Computed values

alpha-Al2O3 (R-3c), Zn on Al's site next to interstitial Cu, charge +1, spin 1/2, about C1 symmetry
functional: HSE06
net unpaired spin on all aluminum atoms combined: 0.00 electrons
net unpaired spin on all copper atoms combined: 0.70 electrons
net unpaired spin on all oxygen atoms combined: 0.30 electrons
net unpaired spin on all zinc atoms combined: 0.00 electrons

wurtzite aluminum nitride, Pd at the Al position, charge -2, spin 1/2, about Cs symmetry
functional: r²SCAN on HSE06 geometries
net unpaired spin on all aluminum atoms combined: 0.03 electrons
net unpaired spin on all nitrogen atoms combined: 0.31 electrons
net unpaired spin on all palladium atoms combined: 0.66 electrons